## amorphous SiO2 with 4.1 OH per nm², reaction O-H* + MoO2Cl2 → O-MoO2Cl* + HCl at a full inhibitor layer of pivalic acid (bound by tBuCOOH + OH* → C5H9O2* + H2O; 2.8 per nm²), less one molecule per cell,, 1.45 nm² cell, gas at 10 Pa
transition-state theory on rev-vdW-DF2//r2SCAN+rVV10 results
remark: not checked against measurements; one patch of a glass that a learned potential made; the slab has a lower form; with estimated vibrations
log10 of the net rate per site in s⁻¹ at 250 °C, for this reaction in the absence of competing ones: -3.3
log10 of the net rate per site in s⁻¹ at 400 °C, for this reaction in the absence of competing ones: -2.8
log10 of the net rate per site in s⁻¹ at 550 °C, for this reaction in the absence of competing ones: -2.5